Nb-Re compound NbRe2 [P-3m1, trigonal] / PBEsol / lowest ω_opt(Γ) (< 0 if imaginary): 29.36 cm^-1
vanadium tungsten molybdenum silicide (VWMoSi6) [Fmm2, orthorhombic] / rev-vdW-DF2 / cell volume per atom: 13.4 A^3/atom
AuGaNBr [R3m] / r2SCAN (remark: doubtful) / average vF: 2.438 10⁵ m/s
NbTi3Si3Ge [Pm, monoclinic] / PBE (remark: doubtful: it includes the strain energy of another functional's geometry) / ΔEf: -0.45 eV per atom
indium gallium aluminum antimonide (In2GaAlSb4) [P3m1, trigonal], biaxially strained by -1.2% in the (0001) plane / PBEsol (remark: without LO-TO splitting) / maximum zone-center phonon frequency (no LO-TO splitting): 310 cm^-1
Mn6PtAl2 [P-62m], at 15 GPa / PBEsol (remark: doubtful) / lattice parameter a: 6.787 angstrom / c: 2.506 angstrom / density: 9.611 g cm⁻³ / mean nearest-neighbour distance: 2.378 angstrom / minimum first-shell coordination distance d_min of Pt: 2.421 angstrom / longest Pt bond length in the first coordination shell: 2.506 angstrom
3R-CuInO2 / PBEsol / lattice parameter a: 3.310 angstrom / c: 17.31 angstrom / density: 6.380 g cm⁻³ / mean nearest-neighbour distance: 1.915 angstrom / minimum first-shell coordination distance d_min of In: 2.186 angstrom / longest In bond length in the first coordination shell: 2.186 angstrom [measured: a = 3.292, c = 17.388 Å (delafossite)]
Nb-W-Al compound NbW2Al6 [C222, orthorhombic] / PBEsol / cell volume per atom: 15.6 A^3/atom